At the PBE level, η2-AlCu shows a ΔE$_f$ of -0.22 eV per atom. In experiments on AlCu (C2/m), the formation enthalpy is -9.8 kcal/mol (298 K). According to PBE+D3(BJ), a free-standing 2D crystal of monoclinic ZrVSe$_2$Te$_2$ [Pm] (2 layers) has a magnetic moment of 0.22 μB/atom.